{"formula": "Cu1 Sb1 Ti1(001) slab", "sg": "I4/mmm", "case": "t_film = 6.7 Å", "xc": "hybrid DFT (HSE06)", "DOS within ~0.2 eV of EF [states/eV per atom]": 0.600}
{"formula": "CaRh2Si2", "sg": "I4/mmm", "case": "(100) surface, 4.0 Å film", "xc": "DFT (PBEsol)", "remark": "doubtful", "DOS within ~0.2 eV of EF [states/eV per atom]": 0.567}
{"formula": "In2 O1 Ti6(10-10) slab", "sg": "P-3m1", "case": "t_film = 10.2 Å", "xc": "DFT-LDA", "DOS within ~0.2 eV of EF [states/eV per atom]": 1.356}
{"formula": "Hf2ZrIn3", "case": "(010) film, about 13 Å thick ({110} on the underlying tetragonal axes), with Sn for the outermost In", "xc": "HSEsol+SOC", "remark": "doubtful", "DOS within ~0.2 eV of EF [states/eV per atom]": 0.500}
{"formula": "Rh8 Ru1(100) slab", "sg": "I4/mmm", "case": "t_film = 16.0 Å", "xc": "hybrid DFT (HSE06)", "DOS within ~0.2 eV of EF [states/eV per atom]": 0.817}
{"formula": "O1 Sc2 Zr1", "sg": "P6_3/mmc", "xc": "r²SCAN+D3(BJ)", "DOS within ~0.2 eV of EF [states/eV per atom]": 0.762}
{"formula": "MgSc2B6", "case": "(10-10) film, about 14 Å thick ({11-20} on the underlying hexagonal axes), with Y for the outermost Sc", "xc": "DFT (r2SCAN)", "DOS within ~0.2 eV of EF [states/eV per atom]": 0.212}
{"formula": "Co1 Rh1 Ti1 Zn1", "sg": "F-43m", "xc": "DFT (PBEsol)", "DOS within ~0.2 eV of EF [states/eV per atom]": 0.195, "mean carrier speed at the Fermi energy [10⁵ m/s]": 3.739, "GH [GPa]": 89.41, "E_VRH [GPa]": 234.7, "elastic constant C11 [GPa]": 298.8, "elastic constant C12 [GPa]": 163.2}